Computed values

## LiMn$_2$ in #139
DFT-r2SCAN results
largest atomic moment: 3.98 μB
magnetisation: 0.00 T
size of the spin polarisation at Fermi level: 0.00 %
lead of parallel spins over the best other order: -289 meV per magnetic atom

## ScHg2Sn in I4/mmm, (110) face
r2SCAN+rVV10 results
surface energy: 0.8 J/m²

## Y$_2$SnSe$_4$ in #36
r2SCAN+rVV10 results
density: 5.28 g/cm³
energy above competing phases: 23 meV/atom
cohesive energy: 4.96 eV/atom

## BaO in #129
DFT-r2SCAN results
net moment: 0.0 μB per atom

## CaMnO3 in Cmcm
DFT-r2SCAN results
shear modulus: 116 GPa
Young's modulus: 286 GPa

## MnSi in #14, (001)-oriented surface
DFT-r2SCAN results
surface energy: 1.4 J/m²

## Cr$_7$MnSi$_{16}$ in #123
DFT-r2SCAN results
net moment: 0.0 μB per atom

## BeAlBO4 in Pnma
a fit to the RPA's screening (on r2SCAN's bands) results
inverse range of the screening: 1.54 Å⁻¹

## Mn$_2$GaSi in #12
DFT-r2SCAN results
remark: the magnetic order is undecided
net moment: 0.0 μB per atom

## Mn2Fe8O5(PO4)5 in C2/c
r2SCAN+U results
shear modulus: 61 GPa
Young's modulus: 163 GPa

## BaScF in #139
DFT-r2SCAN results
density: 3.66 g/cm³
energy above competing phases: 77 meV/atom
cohesive energy: 4.33 eV/atom
states at Fermi level: 0.46 per eV per atom

## BaMnFeS$_4$ in #12
DFT-r2SCAN results
remark: the magnetic order is undecided
largest atomic moment: 3.61 μB
magnetisation: 0.00 T
lead of parallel spins over the best other order: -85 meV per magnetic atom